Formula  System  Theory  Remark  Result
reaction Ru(EtCp)2* → Ru(EtCp)* + (EtCp)* on Ru(10-15) precovered with 1.2 (EtCp) per nm²  simulation cell of 1.69 nm² in the surface plane  harmonic transition-state theory on rev-vdW-DF2  this method missed its lab check on clean surfaces' barriers; an adsorbed state may be short-lived; may be too fast, as any rise to the separated fragments isn't counted  log10 of the forward rate constant in s⁻¹ at 200 °C 12.5; log10 of the forward rate constant in s⁻¹ at 300 °C 12.5; log10 of the forward rate constant in s⁻¹ at 400 °C 12.6
cyclo[CH2CHCHCHCHCH]* → C6H6* + H* on Mo(110)  -  harmonic transition-state theory on optB88-vdW//rev-vdW-DF2  the same calculation in rev-vdW-DF2 missed its lab check on barriers  log10 of the forward rate constant in s⁻¹ at 200 °C 12.7; log10 of the forward rate constant in s⁻¹ at 300 °C 12.8; log10 of the forward rate constant in s⁻¹ at 400 °C 12.8; log10 of the reverse rate constant in s⁻¹ at 300 °C, per site at unit coverages 4.0